{"compound": "amorphous InGaZnO4 generated with a cooling rate of 270 K/ps", "system": "In atom (with a share of the trapped electrons; neighbours O at 2.17, 2.24, 2.26, 2.26 and 2.49 Å; nearest metal In at 2.95 Å; 4.81 Å from the defect) at an O vacancy holding one H (charge -1; as H on metal; the missing O was bonded to 2 In and 1 Ga; nearest metals Ga at 1.6 Å, In at 2.1 Å, In at 2.7 Å, Ga at 3.5 Å and Ga at 3.6 Å)", "method": "DFT-r2SCAN", "remark": "such values missed their lab check, which had only other elements; a learned potential made the glass; it may ionize in a larger cell; metals trap two of the electrons, and in HSE06 such forms are almost never as stable as charge +1", "¹¹⁵In quadrupolar coupling constant C_Q [MHz]": 99, "quadrupole asymmetry parameter η": 0.45}
{"compound": "amorphous In2O3 (a-In2O3)", "system": "In atom (bonded to 5 O at 2.08 to 2.23 Å), melt-quench model no. 3, without defects", "method": "DFT-r2SCAN", "remark": "such values missed their lab check, which had only other elements; a learned potential made the glass", "¹¹⁵In quadrupolar coupling constant C_Q [MHz]": -147, "quadrupole asymmetry parameter η": 0.68}
{"compound": "amorphous oxide of In and Zn in the atomic ratio 1:1", "system": "In atom (bonded to 6 O at 2.10 to 2.49 Å), melt-quench model no. 3, without defects", "method": "HSE06 on r2SCAN geometries", "remark": "such values missed their lab check, which had only other elements; a learned potential made the glass", "¹¹⁵In quadrupolar coupling constant C_Q [MHz]": -236}
{"compound": "amorphous In-Ga-Zn-O (In:Ga:Zn = 5:1:6)", "system": "In atom (bonded to 6 O; to 5 O without the defect; 3.67 Å from the defect) at interstitial H (charge -1; as H on metal; nearest metals In at 1.9 Å, In at 2.0 Å, In at 2.2 Å, Zn at 2.9 Å and In at 3.5 Å)", "method": "LAK on r2SCAN geometries", "remark": "such values missed their lab check, which had only other elements; a learned potential made the glass; usually not the lowest form at this charge; includes a lasting rearrangement of the glass", "¹¹⁵In quadrupolar coupling constant C_Q [MHz]": -127}
{"compound": "amorphous In-Ga-Zn-O (In:Ga:Zn = 3:1:2)", "system": "In atom (bonded to 7 O at 2.14 to 2.43 Å), melt-quench model no. 6, without defects", "method": "LAK on r2SCAN geometries", "remark": "such values missed their lab check, which had only other elements; a learned potential made the glass", "¹¹⁵In quadrupolar coupling constant C_Q [MHz]": -121}
{"compound": "amorphous In-Zn oxide (In:Zn = 2:1)", "system": "In atom (bonded to 6 O at 2.12 to 2.37 Å), defect-free, quenched sample 2", "method": "r2SCAN with semicore states", "remark": "such values missed their lab check, which had only other elements; a learned potential made the glass", "¹¹⁵In quadrupolar coupling constant C_Q [MHz]": 264}
{"compound": "amorphous In-Ga-Zn-O (In:Ga:Zn = 4:2:3)", "system": "In atom (bonded to 6 O; 3.50 Å from the defect) at interstitial H (charge -1; as a hydroxyl; nearest metals Ga at 2.3 Å, Zn at 2.5 Å, Zn at 2.5 Å, Zn at 2.5 Å and Ga at 2.6 Å)", "method": "DFT-r2SCAN", "remark": "such values missed their lab check, which had only other elements; a learned potential made the glass; it may ionize in a larger cell; metals trap two of the electrons, and in HSE06 such forms are almost never as stable as charge +1", "¹¹⁵In quadrupolar coupling constant C_Q [MHz]": -220, "quadrupole asymmetry parameter η": 0.40}
{"compound": "amorphous oxide of In and Zn in the atomic ratio 1:3", "system": "In atom (bonded to 6 O at 2.10 to 2.57 Å), melt-quench model no. 1, without defects", "method": "r2SCAN with semicore states", "remark": "such values missed their lab check, which had only other elements; a learned potential made the glass", "¹¹⁵In quadrupolar coupling constant C_Q [MHz]": 275}